crystal  symmetry  theory  remark  result
BaRhO2  Cmcm  PBEsol  without LO-TO splitting  top zone-centre optical mode 586 cm-1
ordered BeS0.2Te0.8  Imm2, no. 44  MS2  doubtful: it includes the strain energy of another functional's geometry  ΔH_f -0.6 eV atom⁻¹